Computed values

InGaZnO4 (amorphous, low density, 4.75 g/cm³), O atom (neighbours Zn at 2.00 Å (which has 4 O), In at 2.03 Å (6 O), In at 2.09 Å (5 O); 3.78 Å from the defect) at an O vacancy (charge 0; the missing O was bonded to 3 In; nearest metals In at 1.9 Å, In at 2.1 Å, In at 2.4 Å, Ga at 3.3 Å and Ga at 3.6 Å), broadened by 1 eV, energy scale aligned to the experimental peak of ZnO by LAK with a full core hole on r²SCAN geometries (remark: not checked against measurements; a learned potential made the glass) -> oxygen K-edge photoabsorption cross section at peak 1 of 3 0.77 Mb, cross section at the 2nd of 3 maxima in the O K-edge NEXAFS 0.84 Mb, O K-edge absorption cross section at the 3rd of 3 peaks 0.36 Mb
gas-phase dissociative ionization e⁻ + ZnEt(OEt) → Zn(OEt) + C2H5⁺ + 2 e⁻ by ωB97M-V//ωB97X-D3(BJ) (remark: not checked against measurements) -> 0 K thermochemical threshold energy 10.97 eV
3C-silicon carbide, Si-site vacancy, 3C polytype, charge +1, spin 1/2, about C2v symmetry, nucleus: C with 4 Si at 1.89 to 1.90 Å, 2.94 Å from the atom with the most spin, mean of 4 alike by r²SCAN on HSE06 geometries (remark: a lower, rearranged state exists; the state is in doubt; may be spin-contaminated) -> atomic spin population (Voronoi partitioning) 0.041 electrons
amorphous Si3N4 with 4.3×10¹⁴ cm⁻² NH2 and 4.3×10¹⁴ cm⁻² NH, reaction NH2* + HexSH → C6H13S* + NH3 (HexSH = hexanethiol), 1.16 nm² of surface per supercell by optB88-vdW//r²SCAN+rVV10 (remark: r2SCAN+rVV10 missed its lab check on barriers; a higher saddle may lie on the way; its edge-sharing tetrahedra may be unusually reactive; one patch of a glass that a learned potential made; the slab has a lower form) -> transition-state energy relative to the adsorbed state 0.98 eV, ETS relative to the separated reactants -0.05 eV
gaseous P(O)H2, name: dihydridooxophosphorus by binary-encounter-Bethe (BEB) theory on Hartree-Fock orbitals with an ωB97M-V threshold (remark: not checked against measurements) -> peak value of the total electron ionisation cross-section Q_ion 5.15 Å², peak position of the electron-impact ionization cross section 78 eV
gas-phase dissociation Hf(OEt)4⁻ → Hf(OEt)3⁻ + OEt by ωB97M-V//ωB97X-D3(BJ) (remark: not checked against measurements; a structure keeps a stray imaginary mode; the ion is at best metastable) -> fragmentation energy at 0 K 4.01 eV
wurtzite GaN(0001) thin film sandwiched between NiAl(110) electrodes under short-circuit conditions, 8-cation-layer film, NiAl (CsCl structure) strained to the film lattice, abrupt monodomain model, polarization pointing from the first layer to the last by r²SCAN+rVV10 (remark: not checked against measurements) -> PDOS of cation plane 1 at the Fermi level 0.014 per eV per cation, PDOS of cation plane 2 at the Fermi level 0.0015 per eV per cation, PDOS of cation plane 3 at the Fermi level 0.00029 per eV per cation, PDOS of cation plane 4 at the Fermi level 8.7e-05 per eV per cation, PDOS of cation plane 5 at the Fermi level 0.00021 per eV per cation, PDOS of cation plane 6 at the Fermi level 0.0010 per eV per cation
Si(100)-2×1:H, with a single H on every dimer atom, reaction Hf(MeCp)2Me2 → Hf(MeCp)2Me* + Me* (opening one of the surface's Si-Si bonds; Hf(MeCp)2Me2 = dimethylbis(methylcyclopentadienyl)hafnium), lateral cell area 1.18 nm², under 10 Pa of gas by transition-state theory on rev-vdW-DF2//r²SCAN+rVV10 (remark: this method missed its lab check on sticking probabilities; a lower path may exist; a structure isn't fully relaxed; crowded by its periodic images; with estimated vibrations) -> log10 of the rate constant from the adsorbed state in s⁻¹ at 250 °C -5.2
association complex formed by NbI5 and AlH3 in the gas phase before they exchange ligands to yield NbHI4 and AlH2I, in the singlet electronic state by ωB97M-V//ωB97X-D3(BJ) (remark: not checked against measurements) -> H(298 K) − ΣH(free reactants, 298 K) -39.6 kJ mol⁻¹
gas-phase reaction Pb(OtBu)2 → Pb(OtBu) + OtBu by a collision-limit estimate on r²SCAN-D4//PBE0-D3(BJ) (remark: not checked against measurements) -> upper bound on log10(k∞/s⁻¹) at 200 °C -9.3, upper bound on log10(k∞/s⁻¹) at 300 °C -4.2, upper bound on log10(k∞/s⁻¹) at 400 °C -0.6
NbRh [P4/mmm], r2SCAN structure by LAK + Boltzmann transport with a constant mean free path (remark: the same calculation in r2SCAN missed its lab check; the lattice has imaginary phonons at 295 K in one or more functionals) -> apparent carrier concentration from the magnitude of the mean Hall coefficient at 295 K 8.50 ×10²² cm⁻³, Hall mobility per nm of mean free path at 295 K 1.26 cm2/V·s
CH3CH2CH2N(CH3)CH3* on Al-terminated θ-CuAl2(001) by detailed balance with unit sticking on optB88-vdW//rev-vdW-DF2 (remark: the same calculation in rev-vdW-DF2 missed its lab check on binding energies) -> desorption rate constant at 200 °C, log10(k/s⁻¹) 6.6, desorption rate constant at 300 °C, log10(k/s⁻¹) 8.5, desorption rate constant at 400 °C, log10(k/s⁻¹) 9.8